DFT results

Calculations on orthorhombic YSb3Te7Se2 [C222_1] with r²SCAN yield a magnetic moment per atom of 0.0 μ_B/atom.
With r2SCAN+rVV10, we obtain for InGa3S4 [Pnma] a magnetic moment per atom of 0.0 μ_B/atom.
With r2SCAN0, we obtain for triclinic Y2W3O12 [P-1] a magnetic moment per atom of 0.0 μ_B/atom.
Calculations on PrRh2SbN [Cmcm] with r²SCAN (remark: 4f moments left out) yield a magnetic moment per atom of 0.0 μ_B/atom.
Calculations on monoclinic LaBO3 [Cc] with r²SCAN yield a magnetic moment per atom of 0.0 μ_B/atom.
Calculations on hexagonal K2HgCdSb2 [P-6m2] with r2SCAN+rVV10 yield a magnetic moment per atom of 0.0 μ_B/atom.
Calculations on MnCu7 [Fm-3m] with r²SCAN yield a magnetic moment per atom of 0.0 μ_B/atom.
Calculations on hexagonal Mn3Bi2Sb [P6_3/mmc] with r²SCAN yield a magnetic moment per atom of 1.9 μ_B/atom.
With r2SCAN+rVV10, we obtain for tetragonal Au2InAlTe4 [I-4] a magnetic moment per atom of 0.0 μ_B/atom.
With r²SCAN, we obtain for Hg2Sb2O7 [C2/c] a magnetic moment per atom of 0.0 μ_B/atom.
Calculations on monoclinic SrCaVMoO6 [P2_1] with r²SCAN yield a magnetic moment per atom of 0.0 μ_B/atom.
Calculations on NaPtHg [F-43m] with r²SCAN yield a magnetic moment per atom of 0.0 μ_B/atom.
Calculations on monoclinic Sm3O3(AsO4) [P2_1/c] with r²SCAN (remark: 4f moments left out) yield a magnetic moment per atom of 0.0 μ_B/atom.
Calculations on HfMn6GaSn5 [P-6m2] with r²SCAN yield a magnetic moment per atom of 0.0 μ_B/atom.
Calculations on Zr7N6H2 [P63/mmc] with r²SCAN yield a magnetic moment per atom of 0.0 μ_B/atom.
With r2SCAN+rVV10, we obtain for orthorhombic Cs3InAs2 [Pbca] a magnetic moment per atom of 0.0 μ_B/atom.